First-principles data

HSE06 gives F on N's site next to a vacancy of Ga in wurtzite GaN (P63mc) (in its lowest form at each charge) (remark: the spin is unsure; not checked against measurements) a (+/0) level relative to the valence band maximum of 1.12 eV, a shift per unit pressure of the (+1/0) defect level measured from the valence band edge, E_T − E_V of -6 meV/GPa and a pressure coefficient of the (+1/0) transition level relative to the conduction band, as depth below the CBM of 44 meV/GPa. optB88-vdW//rev-vdW-DF2 gives CH3O adsorbed on Ir(211) precovered with 12.8 F per nm² (1.09 nm² cell) (remark: the same calculation in rev-vdW-DF2 missed its lab check on clean surfaces; the layer rearranges into a higher form than its reference, and a lower one may exist) an E_f [CH4(g)/H2O(g)/H2(g) reference] of 0.94 eV and an adsorption energy difference from the bare surface (positive if weaker) of 0.76 eV. HSE06 on r2SCAN geometries gives an O atom (neighbours Ga at 1.95 Å (which has 5 O), In at 2.09 Å (4 O), In at 2.32 Å (5 O), In at 2.39 Å (6 O); 2.66 Å from the defect) at an O vacancy holding one H (charge +1; as H on metal; the missing O was bonded to 2 In and 2 Ga; nearest metals Ga at 1.9 Å, Ga at 2.2 Å, In at 2.4 Å, In at 2.4 Å and Zn at 3.5 Å) in amorphous In-Ga-Zn oxide (In:Ga:Zn = 2:3:1) (remark: such values missed their lab check; a learned potential made the glass) a ¹⁷O quadrupole coupling constant (C_Q) of -1.73 MHz and an electric field gradient asymmetry parameter of 0.64. PBEsol on r2SCAN geometries predicts that In migration by the vacancy mechanism in NbN (P-6m2) (on N's site, paired with a vacancy of N) (remark: not checked against measurements; activation energies built on it missed their lab check) has a barrier to migration parallel to the (001) plane of 3.09 eV, an upper-bound activation energy for migration in three dimensions of 4.47 eV and a highest saddle-point energy for solute jumps, relative to the most stable solute–vacancy pair of 2.04 eV. HSE06 predicts that near-interface Si_Al in an a-Al2O3/a-SiO2 stack (4.9 Å into the amorphous Al2O3 from interface 2, at a site bonded to 5 O) (remark: one site in one model; a metastable level; includes a wider rearrangement of the stack; not converged with the cell's size; this method missed its lab check) has a thermodynamic charge-state transition energy (0/-1) measured from the valence band top of amorphous Al2O3 of 4.38 eV, an E_C − E_t (0/-1, a-Al2O3) of 1.06 eV, a thermodynamic charge-state transition energy (0/-1) measured from the valence band top of amorphous SiO2 of 4.87 eV and an E_C − E_t (0/-1, a-SiO2) of 2.60 eV. HSE06 predicts that a defect pair of F on the O site and Li on the Ga site in β-Ga2O3 (C2/m, No. 12) (charge +1, spin 1, on the Ga site with 4 O at a mean 1.84 Å and the O site with 3 Ga at a mean 1.91 Å, about Cs symmetry, nucleus: Ga with 4 O at 1.83 to 1.86 Å, 3.27 Å from the atom with the most spin) (remark: the sign means little, as η is near 1) has an e²qQ/h for ⁶⁹Ga of -16.4 MHz and an asymmetry parameter η of 0.95. RPBE//r2SCAN+rVV10 gives the reaction Sc* + 3 F* + 3 iPrOH(g) → Sc vacancy + Sc(OiPr)3(g) + 3 HF(g) at a top Sc atom (originally bonded to 5 F) on ScF3(100) (5-fold-coordinated site) (1.62 nm² cell) (remark: r2SCAN+rVV10 missed its lab check on which materials etch; includes a rearrangement of the surface; the vacancy's form may be peculiar to r2SCAN+rVV10) an overall reaction energy per atom removed of 6.40 eV. transition-state theory on HSE06-D3(BJ)//r2SCAN+rVV10 with a ωB97M-V cluster correction predicts that the reaction N-Zr(C5H5)(NH2)(NMe2)* + NH3 → N-Zr(C5H5)(NH2)2* + HNMe2 (co-reactant's ligand exchange; following N-H* + ZrCp(NMe2)3 → N-Zr(C5H5)(NMe2)2* + HNMe2 and then N-Zr(C5H5)(NMe2)2* + NH3 → N-Zr(C5H5)(NH2)(NMe2)* + HNMe2; the grafted Zr is bonded to one NH of the surface) on β-Si3N4(0001) surface with 6.0 NH2/nm² and 6.0 NH/nm² (1.50 nm² cell) (remark: r2SCAN+rVV10 missed its lab check on barriers) has a log10 of the reaction rate per free site (s⁻¹) from the gas phase at 1 Torr and 100 °C of -5.5, a log10 of the reaction rate per free site (s⁻¹) from the gas phase at 1 Torr and 200 °C of -3.8, a log10 of the reaction rate per free site (s⁻¹) from the gas phase at 1 Torr and 300 °C of -2.6, a log10 of the reaction rate per free site (s⁻¹) from the gas phase at 1 Torr and 400 °C of -1.8, a log10 of the first-order rate constant in s⁻¹ for barrier crossing from the adsorbed state at 100 °C of -0.1 and a log10 of the first-order rate constant in s⁻¹ for barrier crossing from the adsorbed state at 200 °C of 2.6. RPBE on rescaled rev-vdW-DF2 geometries gives the Sc-terminated ScSi(010) surface with one Sc atom at 4.8 Å depth replaced by I (axes c < a < b) (remark: the same calculation in rev-vdW-DF2 missed its lab check on pure metals; run without spin, though it may be magnetic; metastable, as a structure with a displaced host atom lies lower) a substitution energy of I for Sc (I referenced to gas-phase HI minus ½ H2, Sc to solid Sc) of 4.36 eV. HSE06 gives F at an O vacancy near the interface of SiO2 with the polar faces of 4H-SiC (3.1 Å into the amorphous SiO2 from interface 1, the Si face, (0001), of 4H-SiC against SiO2) (remark: one site in one model; this method missed its lab check) a position of the +1/0 charge transition level relative to the valence-band maximum of 4H-SiC of 2.62 eV and a position of the 0/-1 charge transition level relative to the valence-band maximum of 4H-SiC of 2.98 eV. HSE06 predicts that Sn on the Cd site in cubic CdMg3Te4 (P-43m, No. 215) (an ordered alloy, with the pure elements as reservoirs) (remark: not checked against measurements) has a midgap formation energy of 1.61 eV, a favored charge state for the Fermi level at the gap center of 0.00 e, a formation energy at the VBM for charge state +2 of -0.46 eV, a formation energy at the VBM for charge state +1 of 0.36 eV and a formation energy at the VBM for charge state 0 of 1.61 eV. r²SCAN predicts that a free-standing (100) nanofilm (thickness 0.73 nm) of cubic OsSi (Pm-3m, No. 221) (5 atomic layers, both faces Si-terminated) (remark: not checked against measurements; magnetic here, unlike the bulk, perhaps spuriously) has a per-atom excess energy E_exc vs. bulk (0 K, extra atoms vs. diamond Si) of 0.494 eV per atom and an E_excess/A_nominal at 0 K (surplus atoms vs. diamond Si) of 2.29 J/m^2. r²SCAN predicts that Li on the Ta site in anosovite-type N5Ta3 (on the 4c site with 6 N neighbours at a mean 2.08 Å) has a Bader charge of the Li atom in charge state +2 of 0.88 e, a Bader charge of the Li atom in charge state +1 of 0.89 e and a Bader charge of the Li atom in charge state -4 of 0.90 e. r2SCAN on HSE06 geometries gives a defect pair of F on the O site and Lu on the Hf site in monoclinic HfO2 (charge -1, spin 1/2, on the O site with 3 Hf at a mean 2.08 Å, about C1 symmetry, nucleus: Hf with 7 O at 2.05 to 2.24 Å, 3.38 Å from the atom with the most spin) (remark: hardly checked against measurements for such a metal; the orbital term is left out, and may be large; the isotropic part lacks core polarization) an isotropic component of the ¹⁷⁷Hf hyperfine tensor of 14.3 MHz and a ¹⁷⁷Hf dipolar HFC A_dip (A∥ = A_iso + 2A_dip) of -0.96 MHz. r²SCAN predicts that a Si dangling bond (backed by three O) with added H near the interface of SiO2 on Si0.5Ge0.5(001) strained to Si (3.2 Å into the amorphous SiO2 from interface 2) (remark: one site in one model; shallow levels aren't counted; a lower structure may be missing) has a charge state stable throughout the band gap of Si0.5Ge0.5 of 0.00 e. rev-vdW-DF2 gives an ordered monolayer of the phosphonic acid C10H6F17O3P (R-PO(OH)2 → RPO3H* + H*, R = 1H,1H,2H,2H-perfluorodecyl, H* on a surface anion) on unmodified AlN (10-10) surface (2.59 molecules per nm², 2 per cell) (remark: this kind of calculation missed its lab check; such changes were mostly too negative; protons moved, so the layer isn't quite the equation's product) a Φ_coated − Φ_uncoated (step in E_vac at zero band bending) of 2.19 eV.